compound	case	theory	remark	Zr 3d5/2 binding energy shift relative to the substrate peak [eV]
monoclinic ZrO₂(1̄11) hydroxylated to 4.5 bridged OH groups/nm²	surface Zr atom (bonded to 6 O, and to Cl of the adsorbate; 1.5 Å below the adsorbate-free surface's top heavy atom) beside intact adsorbed SiH2Cl2, coverage = 0.75/nm2	HSE06 ΔSCF on r2SCAN+rVV10 geometries	its lab check passed, but had no case like this; at best metastable, as a reacted form is lower; a bond of the surface opens; less sure for a transition metal in a compound	0.13